With r²SCAN+rVV10, we obtain for KZnSbSe3 [P2_1/m] a number of 3p electrons per potassium atom in filled states of 6.0, a barycentre of the filled part of the K 3p band referenced to the valence band edge Ev of -13.63 eV, a number of 3d electrons per zinc atom in filled states of 10, a barycentre of the filled part of the Zn 3d band referenced to the valence band edge Ev of -6.48 eV, a number of 5s electrons per antimony atom in filled states of 1.9 and a barycentre of the filled part of the Sb 5s band referenced to the valence band edge Ev of -7.95 eV.
With DFT (r2SCAN), we obtain for RbTlOsF6 [P312] an electron effective mass mn* (density of states) of 21 m0, a Nc at 300 K of 2.4e+21 cm^-3, an energy separation to the next conduction band of the same spin of 0.02 eV, a hole DOS effective mass of 19 m0, an effective density of states in the valence band at 300 K of 2.2e+21 cm^-3 and a separation of the two highest valence bands in the VBM spin channel of 0.60 eV.